## a Si dangling bond (backed by three O) with added H near the interface of SiO2 on the polar faces of 4H-SiC, 4.6 Å into the amorphous SiO2 from interface 1, the Si face, (0001), of 4H-SiC against SiO2
HSE06 results
remark: one site in one model; a lower structure may be missing; this method missed its lab check
binding energy (positive if bound) relative to interstitial H 4.1 Å into the amorphous SiO2 (Fermi level at the VBM of 4H-SiC): -0.59 eV
binding energy (positive if bound) relative to interstitial H 4.1 Å into the amorphous SiO2 (Fermi level at mid-gap of 4H-SiC): 2.54 eV
binding energy (positive if bound) relative to interstitial H 4.1 Å into the amorphous SiO2 (Fermi level at the CBM of 4H-SiC): 3.07 eV